Calculated properties

Q: What does r²SCAN+rVV10 give for C14H22Cl4N2NiO10 (P-1)?
A: The electron effective mass along [100] is 15 m_0.

Q: What does HSE give for monoclinic Ag5V12O32 (Cm)?
A: The calculated energy gap is 0.00 eV.

Q: What does r²SCAN give for TiNbP (Pnma)?
A: The average Bader volume per Ti atom is 10.3 Å3, the average Bader volume per Nb atom is 15.9 Å3 and the average Bader volume per P atom is 18.8 Å3.

Q: What does r²SCAN give for hexagonal Y3Pd2AuIn3 (P-62m)?
A: The imaginary part of the dielectric constant due to interband transitions at 3 eV is 11 and the imaginary part of the dielectric constant due to interband transitions at 5 eV is 6.6.

Task: estimate the r²SCAN result for hexagonal La3CrWO6S3 (P6_3/m).
Answer: hole eff. mass (ab plane) 6.9 m_0 and hole effective mass along the c axis 0.82 m_0

Q: What does r²SCAN+rVV10 give for NbHTeS (R3m)?
A: The conduction-band effective mass is 0.60 m_0.

Task: estimate the r²SCAN result for rhombohedral Mg3ZrRh4 (R-3m).
Answer: R at λ = 450 nm 51 %, R at λ = 550 nm 52 %, R at λ = 633 nm 55 % and R at λ = 650 nm 57 %

Q: What does r²SCAN give for ScGe2 (I41/amd)?
A: The atomic volume is 18.4 Å^3/atom.

Task: estimate the r²SCAN result for MgAu2F12 (C2/c).
Answer: elastic stiffness constant C44 13.1 GPa, elastic stiffness constant C55 16.8 GPa, elastic stiffness constant C66 24.8 GPa, elastic stiffness constant C15 3.3 GPa, elastic stiffness constant C25 -1.8 GPa and elastic stiffness constant C35 2.0 GPa

Q: What does r²SCAN give for tetragonal PbBi2O6 (P4_2/mnm)?
A: The bismuth 6p occupation number per atom is 1.2, the centroid of the occupied Bi 6p PDOS (EF = 0) is -4.92 eV, the oxygen 2p occupation number per atom is 4.9 and the centroid of the occupied O 2p PDOS (EF = 0) is -3.41 eV.

Task: estimate the r²SCAN result for monoclinic CaY3Co (C2/m).
Answer: Ca 3d projected DOS at the Fermi level (states/eV per Ca atom) 0.48, Y 4d projected DOS at the Fermi level (states/eV per Y atom) 0.67 and Co 3d projected DOS at the Fermi level (states/eV per Co atom) 0.22

Q: What does r²SCAN+rVV10 shifted to the HSE06 gap give for monoclinic C10H18N2O6Zn2 (P2_1/c)?
A: The index of refraction at 589 nm almost perpendicular to the ab-plane is 1.62, the n (E ∥ b, λ = 589 nm) is 1.66 and the index of refraction at 589 nm along a principal axis tilted 5° from a is 1.72.

Q: What does r²SCAN+rVV10 give for tetragonal Li2CuTaSe4 (P-42m)?
A: The atomic volume is 26.6 Å^3/atom.

Q: What does r²SCAN give for Hf3CoAl3Si2 (P-62m)?
A: The elastic stiffness constant C11 is 228 GPa, the elastic stiffness constant C12 is 103 GPa, the elastic stiffness constant C13 is 94.6 GPa, the elastic stiffness constant C33 is 248 GPa and the elastic stiffness constant C44 is 121 GPa.

Q: What does HSE give for monoclinic CsNa2HgF6 (C2/m)?
A: The calculated direct band gap is 1.74 eV and the calculated band gap with SOC is 1.76 eV.

Task: estimate the r²SCAN result for trigonal MnFe4Zn (P-3m1).
Answer: magnetization M 2.28 μ_B/atom

Q: What does r²SCAN give for orthorhombic CoNi14Pt (Amm2)?
A: The Co magnetic moment is 2.04 μ_B and the Pt magnetic moment is 0.36 μ_B.

Q: What does r²SCAN+rVV10 give for ThTe3 (P21/m)?
A: The electron effective mass at 3° from the a axis is 0.12 m_0, the effective mass of electrons at an angle of 3° to the normal of the ab plane is 2.7 m_0 and the effective electron mass in the b direction is 7.5 m_0.

Q: What does r²SCAN give for tetragonal LaNiP (I4_1md)?
A: The calculated energy gap is 0.00 eV.

Task: estimate the r²SCAN result for rhombohedral Ca2PdAl3 (R-3m).
Answer: minimum palladium–aluminum bond distance d_min 2.77 angstrom and minimum calcium–aluminum bond distance d_min 3.24 angstrom

Task: estimate the r²SCAN result for tetragonal Ti5Fe4Ga (P4/mmm).
Answer: magnetization M 0.19 μ_B/atom

Task: estimate the r²SCAN result for orthorhombic SrPd2Ga3 (Cmcm).
Answer: elastic stiffness constant C11 103 GPa, elastic stiffness constant C12 71.9 GPa, elastic stiffness constant C13 50.9 GPa, elastic stiffness constant C22 134 GPa, elastic stiffness constant C23 72.3 GPa and elastic stiffness constant C33 156 GPa

Q: What does r²SCAN give for orthorhombic Yb3O4Br (Cmcm)?
A: The bromine 4p occupation number per atom is 5.3 and the centre of gravity of the occupied Br 4p states with respect to the top of the valence band is -2.43 eV.

Task: estimate the r²SCAN result for tetragonal MgPt4Zn2Ge (P4/mmm).
Answer: minimum platinum–germanium bond distance d_min 2.66 angstrom, minimum platinum–zinc bond distance d_min 2.66 angstrom and minimum magnesium–platinum bond distance d_min 2.76 angstrom